First-principles data

When the (100) surface of ScNiAlN [P4/nmm] (5.0 Å film) is calculated with r2SCAN+rVV10, the E_surf is 2.05 J/m².

We ran SevenNet-0 (machine-learned potential) on a (100) slab of Hf2TiCrN4 [I-4m2] (6.6 Å thick film) and found that its E_surf is 1.22 J/m².

We ran r2SCAN+SOC on a (10-10) slab of β-strontium carbodiimide [R-3m] (4.6 Å thick film) (remark: doubtful: it includes the strain energy of another functional's geometry) and found that its E_surf is 1.00 J/m².

When a (110) slab of Cs3IrH6 [Fm-3m] (6.3 Å thick film) is calculated with PBEsol, the E_surf is 0.25 J/m².

We ran HSE06 on a (100) slab of Ti4NO [I4_1md] (10.4 Å thick film) (remark: doubtful: it includes the strain energy of another functional's geometry) and found that its E_surf is 2.42 J/m².

When a (001) slab of K2TeBr4I2 [C2/m] (6.4 Å thick film) is calculated with PBEsol, the E_surf is 0.06 J/m².

When a (110) slab of ZrPd4Zn5 [P4/mmm] (6.5 Å thick film) is calculated with MACE-MPA-0 (machine-learned potential), the E_surf is 1.22 J/m².

We ran PBEsol on a (010) slab of Ti2VSi3 [Amm2] (3.7 Å thick film) and found that its E_surf is 2.34 J/m².

We ran PET-OMat-S (machine-learned potential) on the (100) surface of YGeS [I4/mmm] (7.5 Å film) and found that its E_surf is 0.92 J/m².

We ran PET-OMat-S (machine-learned potential) on a (110) slab of Mg3IrCu [Cmcm] (8.6 Å thick film) and found that its E_surf is 1.10 J/m².

We ran optB86b-vdW on a (101) slab of Co2PtAl3 [P4/mmm] (10.7 Å thick film) (remark: doubtful: it includes the strain energy of another functional's geometry) and found that its E_surf is 2.55 J/m².

When a (010) slab of SrCa5S6 [C2/m] (12.1 Å thick film) is calculated with r2SCAN, the E_surf is 1.06 J/m².